{"compound": "aqueous conversion of [Ta(C3H2O4)(C3H3O4)(OH)2(H2O)] (distorted octahedral, singlet, ligand bound by 3 carboxyl O, protonated at carboxyl O) to [Ta(C3H2O4)2(OH)(H2O)] (octahedral, singlet, ligand bound by 4 carboxyl O)", "system": "balanced by liquid water; ligand, in any protonation state: malonate", "method": "LC-ωPBE-D3(BJ)/SMD//B3LYP-D4 with no outer waters", "remark": "not checked against measurements", "standard-state Gibbs free energy change (25 °C) [kJ/mol]": -4.2}
{"compound": "reaction Ru(acac)3(g) + 9/2 N2H4(g) → Ru(s) + 9 HCN(g) + 6 CO(g) + 15 H2(g)", "system": "acac: acetylacetonate", "method": "optB88-vdW//rev-vdW-DF2", "remark": "this method missed its lab check, putting depositions too far uphill", "electronic contribution to the reaction energy [eV]": 18.77, "ΔG_rxn (200 °C, each gas at 1 bar) [eV]": -2.06, "ΔG_rxn (300 °C, each gas at 1 bar) [eV]": -5.51, "ΔG_rxn (400 °C, each gas at 1 bar) [eV]": -8.98}
{"compound": "low-cristobalite SiO2 (101) facet terminated by single silanols at 4.9/nm²", "system": "O atom (in C3H11HfO3Si; bonded to H and Hf; accepting an H bond from O; one of 2 alike) of the adsorbed product of the step Hf-O-H* + SiMe3(NMe2) → Hf-O-SiMe3* + HNMe2 (earlier: HfCl4 binds at O-H and loses Cl as HCl, then H2O replaces the grafted group's Cl with OH, releasing HCl (three times)), adsorbed at a surface density of 0.61 × 10¹⁴ per cm²", "method": "r2SCAN+rVV10", "remark": "the product may have lower forms", "bond distance R(O–H) [angstrom]": 0.96, "bond distance R(O–Hf) [angstrom]": 1.98, "H···A hydrogen-bond length (accepted from O) [angstrom]": 1.83, "height z (z = 0 at the top heavy atom of the adsorbate-free surface) [angstrom]": 1.6}
{"compound": "monoclinic O2Zr", "space_group": "P21/c", "system": "Be at an interstitial site, in the lowest-lying minimum on its diffusion path", "method": "r²SCAN", "remark": "not checked against measurements", "lowest of the three principal elastic dipole components, charge +2, Fermi level pinned to the VBM (positive = lattice dilation) [eV]": -4.6, "intermediate principal component of the defect elastic dipole in charge state +2, Fermi energy at the valence-band maximum, positive for a defect that expands the host [eV]": 2.0, "maximum eigenvalue of the elastic dipole tensor P_ij for q = +2 and E_F = E_VBM (positive = expansive) [eV]": 13.1}
{"compound": "gas-phase dissociative electron attachment e⁻ + YCl3(OMe2) → YCl3⁻ + Me2O", "method": "PBE0-D3(BJ)//ωB97X-D3(BJ)", "remark": "not checked against measurements", "thermochemical threshold at 0 K [eV]": -0.17}
{"compound": "non-crystalline AlN", "system": "reaction Al-N + H2O → Al-OH + H-N of one molecule with one Al-N bond, minimum encountered when sampling such bonds", "method": "rev-vdW-DF2 on r2SCAN+rVV10 geometries", "remark": "the same calculation in r2SCAN+rVV10 missed its lab check on reaction energies; a learned potential made the glass; the search is unsure in glasses with a metal; the attacked bond doesn't fully break", "ΔE_rxn (vs. free molecule + empty glass, negative = favourable) [eV]": -1.83}
{"compound": "clean Si0.75Ge0.25(001)-2×1", "system": "reaction SiH3CH3(g) → SiH2CH3* + H* (dissociative adsorption) at the two atoms of one dimer (bare Si and bare Si), 2.41 nm² cell", "method": "HSE06-D3(BJ)//r2SCAN+rVV10", "remark": "not checked against measurements; one random arrangement of the alloy", "precursor-state adsorption energy before reaction (negative = bound) [eV]": -0.81, "ΔE_rxn from the separated reactants to the product [eV]": -2.37}
{"compound": "neutral F atom interacting with a neutral Bi atom in vacuum", "system": "lowest electronic state located, positive if the negative end points away from Bi", "method": "scalar-relativistic r2SCAN", "μ(R = 0.25 Å) [D]": -4.52, "μ(R = 0.3 Å) [D]": -5.09, "μ(R = 0.35 Å) [D]": -0.91, "μ(R = 0.4 Å) [D]": -0.98, "μ(R = 0.45 Å) [D]": 0.03, "μ(R = 0.5 Å) [D]": 1.29}
{"compound": "tetragonal P42/nmc HfO2 with Al substituting 6.25% of the cation sites and charge-compensating vacancies on 1.56% of the O sites", "system": "epitaxial constraint: polar phase (111), biaxial strain 0%, orientation of lowest energy for this phase, 1 SQS, Hf30Al2O63", "method": "r²SCAN", "remark": "not checked against measurements; the tetragonal cell is distorted, and is tetragonal only on average", "shortest pseudocubic lattice parameter [angstrom]": 5.056, "intermediate pseudocubic lattice constant [angstrom]": 5.062, "maximum pseudocubic lattice parameter [angstrom]": 5.216}
{"compound": "the gas-phase dissociative ionization e⁻ + ReO2Cl → ReO2 + Cl⁺ + 2 e⁻", "method": "CCSD(T)//ωB97X-D3(BJ)", "remark": "not checked against measurements; some of this molecule's thresholds have a large triples correction", "thermochemical threshold at 0 K [eV]": 17.67}
{"compound": "TiCr2", "space_group": "Fd-3m", "method": "TASK", "remark": "not checked against measurements", "ballistic-limit conductance per cross-sectional area, current crossing the (001) plane [×10¹⁵ S/m²]": 0.535, "ballistic-limit conductance per cross-sectional area, current crossing the (110) plane [×10¹⁵ S/m²]": 0.546, "ballistic-limit conductance per cross-sectional area, current crossing the (111) plane [×10¹⁵ S/m²]": 0.544, "average Sharvin conductance per unit area over all plane orientations [×10¹⁵ S/m²]": 0.546}
{"compound": "previously adsorbate-free (100) face of MgO loaded with 2.8 HBr per square nanometer", "system": "1.41 nm² surface cell", "method": "r2SCAN+rVV10", "remark": "a rebuilt layer, which a real surface needn't reach; from a provisional projection", "bond-averaged H-O ICOHP for added H atoms with O coordination number 1 [eV]": -9.24, "mean H-O bond order (ICOBI) for added H bonded to 1 O": 0.73}
{"compound": "wurtzite ZnO", "space_group": "P63mc", "system": "P on O's site", "method": "r2SCAN with HSE06 band edges", "remark": "an unsure finite-size correction; the host's gap may be too narrow; this method missed its lab check", "(0/4+) CTL above the VBM [eV]": 1.25, "(0/4+) CTL below the CBM [eV]": 1.29}
{"compound": "gas-phase reaction C6H5NH2 + Si(OH)3(Si(OH)3) → SiH(OH)3 + Si(OH)3(NHC6H5)", "system": "second reactant: a molecular model of an oxygen vacancy, which is an Si-Si bond; surface modeled: silica", "method": "PW6B95-D3(BJ)//ωB97X-D3(BJ)", "remark": "not checked against measurements", "enthalpic barrier at 298 K from infinitely separated reactants along the singlet reaction path [kJ/mol]": 104.5}
{"compound": "the gas-phase dissociative ionization e⁻ + InH2(SiMe3) → InH(SiMe3)⁺ + H + 2 e⁻", "method": "CCSD(T)//ωB97X-D3(BJ)", "remark": "not checked against measurements", "thermochemical threshold at 0 K [eV]": 8.68}
{"compound": "rutile cell of 8 TiO2 formula units with 2 Ti replaced with Al and 1 O atom removed", "system": "most energetically favorable configuration examined, (001) film with +2% biaxial misfit strain, symmetry Cm", "method": "LDA", "remark": "not checked against measurements", "strain-induced energy change ΔE from the zero-stress state [meV per formula unit]": 23.2, "average in-plane stress (tensile positive) [GPa]": 5.9}
{"compound": "OH adsorbed on fluorinated rutile SnO2(110), with 4.7 terminal F and 4.7 bridging F per nm²", "system": "coverage 0.78 per nm², intact", "method": "HSE06-D3//r2SCAN+rVV10", "remark": "not checked against measurements; depends on the slab's thickness", "adsorbate binding energy E_b (more negative = stronger binding) [eV]": -0.42}
{"compound": "gas-phase reaction Si(CH3)2(N(CH3)2)2 + Si(CH3)(OSiH3)3 → Si(CH3)3(N(CH3)2) + Si(OSiH3)3(N(CH3)2)", "system": "second reactant: a molecular model of a methyl; surface modeled: a low-k organosilicate", "method": "PBE0-D3(BJ)//ωB97X-D3(BJ)", "remark": "not checked against measurements", "enthalpic barrier at 298 K from infinitely separated reactants along the singlet reaction path [kJ/mol]": 226.0}
{"compound": "otherwise clean Si0.5Ge0.5(001)-2×1 with its in-plane lattice constant fixed to that of Si (strain −2.0%)", "system": "reaction H* + H* → H2(g) (recombinative desorption) at neighbouring atoms of two dimers in one row (Si-H and Si-H), 2.36 nm² surface cell", "method": "transition-state theory on rev-vdW-DF2//r2SCAN+rVV10", "remark": "r2SCAN+rVV10 missed its lab check on barriers; a higher saddle may lie on the way; one random arrangement of the alloy", "log10[k(400 °C)/s⁻¹]": -1.4, "log10[k(600 °C)/s⁻¹]": 2.2, "log10[k(800 °C)/s⁻¹]": 4.5, "log10[k(1000 °C)/s⁻¹]": 6.1}
{"compound": "Cl* on O-precovered, Si-terminated tetragonal MoSi2(112) (12.1 O/nm²)", "system": "surface cell area 1.24 nm²", "method": "optB88-vdW//rev-vdW-DF2", "remark": "the same calculation in rev-vdW-DF2 missed its lab check on clean surfaces; the surface itself rearranges; the layer has a lower arrangement that the search missed; may include a further rebuilding of the surface", "adsorption energy ΔE_ads (exothermic negative) [eV]": -3.48, "shift in adsorption energy vs. the clean surface (positive if weaker) [eV]": 0.28}
{"compound": "surface reaction cyclo[CH(SiCl)CHCHCHCH]* → (C5H5)* + SiCl* over the Si-terminated (10-12) plane of NbSi2", "method": "r2SCAN+rVV10//rev-vdW-DF2", "remark": "the same calculation in rev-vdW-DF2 missed its lab check; the barrier may be too low, as DFT didn't follow the whole path", "reaction barrier measured from the adsorbed reactant [eV]": 0.54}
{"compound": "amorphous InGaZnO4 (cooled at 3 K/ps)", "system": "O atom (of a hydroxyl; neighbours Ga at 2.00 Å (which has 5 O), In at 2.17 Å (6 O); H at 0.987 Å; 0.99 Å from the defect) at interstitial H (charge -1; as a hydroxyl; nearest metals Ga at 2.4 Å, In at 2.5 Å, In at 2.8 Å, In at 3.2 Å and Zn at 3.3 Å)", "method": "r²SCAN", "remark": "not checked against measurements; a learned potential made the glass; it may ionize in a larger cell; metals trap two of the electrons, and in HSE06 such forms are almost never as stable as charge +1; includes a lasting rearrangement of the glass; without the cell's charged background, about 0.2 eV higher per unit of positive charge; with the core hole its sign may differ", "O 1s binding energy shift without final-state effects, relative to the O average in the defect-free film [eV]": 0.23, "initial-state ΔBE(O 1s) vs. the same atom without the defect [eV]": 0.33}
{"compound": "amorphous indium gallium zinc oxide with an atomic ratio of In:Ga:Zn = 2:1:1", "system": "O atom (bonded to 2 In, 1 Ga and 1 Zn; 2.99 Å from the defect) at interstitial H (charge +1; as a hydroxyl; nearest metals Ga at 2.5 Å, Zn at 2.6 Å, In at 2.7 Å, Zn at 2.8 Å and In at 3.0 Å)", "method": "r²SCAN", "remark": "not checked against measurements; a learned potential made the glass; includes a lasting rearrangement of the glass; without the cell's charged background, about 0.2 eV higher per unit of positive charge; with the core hole its sign may differ", "O 1s binding energy shift without final-state effects, relative to the O average in the defect-free film [eV]": 0.49, "initial-state ΔBE(O 1s) vs. the same atom without the defect [eV]": 0.44}
{"compound": "HfO2:(Ga,Nb) in the polar Pca2₁ phase, on 12.5% and 12.5% of cation sites respectively", "system": "fully relaxed Hf24Ga4Nb4O64 supercell, one special quasi-random structure", "method": "LDA", "remark": "not checked against measurements", "computed energy band gap (counting any defect levels) [eV]": 3.0}
{"compound": "bare TiN(100) slab", "system": "reaction [C4H7O]* + Mo(cht)(CO)3 → [C4H7O]Mo(cht)(CO)2* + CO (Mo(cht)(CO)3 = tricarbonyl(cycloheptatriene)molybdenum) at a full inhibitor layer of butanal (bound by butanal → C4H7O* + ½ H2; 5.6 per nm²), surface cell area 1.78 nm², p = 10 Pa", "method": "transition-state theory on r2SCAN+rVV10", "remark": "not checked against measurements; a spectator ligand has slipped on or left its metal; its electronic state is in doubt; with estimated vibrations", "log10 of the net turnover frequency in s⁻¹ at 150 °C, neglecting competing reactions": -31.7, "log10 of the net turnover frequency in s⁻¹ at 250 °C, neglecting competing reactions": -26.2, "log10 of the net turnover frequency in s⁻¹ at 350 °C, neglecting competing reactions": -22.5}
{"compound": "CoCl2⁺ + NH3 + 2e⁻ channel in electron ionization of gas-phase CoCl2(NH3)", "method": "B2GP-PLYP-D3(BJ)//ωB97X-D3(BJ)", "remark": "not checked against measurements", "thermochemical threshold at 0 K [eV]": 11.72}
{"compound": "reaction Co(PF3)* → Co* + PF3* on Co/Si-terminated CoSi(100) precovered with 15.4 Si per nm²", "system": "surface cell area 1.17 nm²", "method": "optB88-vdW//rev-vdW-DF2", "remark": "the same calculation in rev-vdW-DF2 missed its lab check on clean surfaces' barriers; the barrier may be too high, as the path starts above the reactants' lowest state; the surface itself rearranges", "transition-state energy relative to that on the clean surface, both referenced to the gas phase [eV]": -0.73}
{"compound": "amorphous Al2O3 with 7.2 OH per 100 Å² of surface", "system": "tetrakis(dimethylamido)hafnium adsorbed on a full inhibitor layer of aniline (bound by aniline + OH* → C6H6N* + H2O; 4.5 per nm²), less one molecule per cell,, 1.11 nm² supercell", "method": "r2SCAN+rVV10", "remark": "one patch of a glass that a learned potential made; the slab has a lower form", "closest approach of the molecule's Hf to any inhibitor C atom [angstrom]": 3.83, "Hf height of the precursor above the pristine layer's top heavy atom [angstrom]": 2.4, "adsorbate net charge from Bader analysis [e]": -0.01}
{"compound": "NH3 adsorbed on graphite(0001)", "system": "intact molecule, surface coverage 0.77 nm^-2", "method": "rev-vdW-DF2//r2SCAN+rVV10", "adsorbate binding energy E_b (more negative = stronger binding) [eV]": -0.13}
{"compound": "gaseous AuCl(CNMe)⁻", "system": "doublet, anion of: chloro(methyl isocyanide)gold", "method": "ωB97X-D3(BJ)", "ZPE correction [eV]": 1.281, "lowest harmonic frequency [cm^-1]": 64, "ω_max (harmonic) [cm^-1]": 3096}
{"compound": "bare Ir(111)", "system": "surface Ir atom (bonded to 9 Ir, and to Cl of the adsorbate; level with the adsorbate-free surface's top heavy atom; one of 3 alike) beside reacted ClF3 (split into Cl (on Ir) and 3 × F (on Ir)), coverage 0.98 per nm²", "method": "r2SCAN+rVV10", "remark": "other products may be lower", "shortest Ir-Ir bond distance [angstrom]": 2.63, "upper end of the Ir–Ir bond-length range [angstrom]": 2.81, "d(Ir–Cl_ads) [angstrom]": 2.45}
{"compound": "anatase (O2Ti)", "system": "Ti vacancy defect, charge -1, spin 1/2, about Cs symmetry, nucleus: Ti with 6 O at 1.85 to 2.04 Å, 2.04 Å from the atom with the most spin", "method": "PBEsol on HSE06 geometries", "remark": "this charge is never the stable one; the state is in doubt", "A_iso(⁴⁷Ti) [MHz]": 2.80, "titanium-47 axial hyperfine parameter b, defined by A∥ = a + 2b [MHz]": 0.41, "quadrupole coupling constant eQV_zz/h for titanium-47 [MHz]": 47.8, "N↑ − N↓ in the atom's Voronoi cell [electrons]": -0.014}